Computed values

EAM (force field) predicts that Co3Pt (space group #59) has an incompressibility of 216 GPa. r2SCAN predicts that NbVFe (space group #59) ((2,2) superlattice) has an incompressibility of 217 GPa. PBEsol predicts that wurtzite GaN has an incompressibility of 189 GPa. Measurements on GaN (P63mc) find a bulk modulus of 195 GPa (wurtzite). SevenNet-l3i5 (machine-learned potential) predicts that MnRhCoGa (space group #216) has an incompressibility of 155 GPa. HSE06 predicts that MgZnS2 (space group #156) ((2,2) superlattice) has an incompressibility of 66 GPa. PET-OMat-S (machine-learned potential) predicts that Rb2Pt3Se2S2 (space group Cmmm) (2 + 2 superlattice) has an incompressibility of 20 GPa. SevenNet-0 (machine-learned potential) gives In4P2AsSb (space group #82) an incompressibility of 44 GPa. PET-MAD-S 1.6 (machine-learned potential) predicts that HgCu2SbSe4 (space group #121) has an incompressibility of 55 GPa. PET-OMat-S (machine-learned potential) gives WFe3 (space group #63) an incompressibility of 194 GPa. HSEsol gives CsRbCd2Sb2 (space group #99) an incompressibility of 21 GPa. PET-MAD-S 1.6 (machine-learned potential) predicts that YScTa2Ir4Sb4 (space group Pm) (1 + 1 superlattice) has an incompressibility of 133 GPa. PET-OMat-S (machine-learned potential) predicts that Ti3MoCu2 (space group P4/mmm) has an incompressibility of 132 GPa.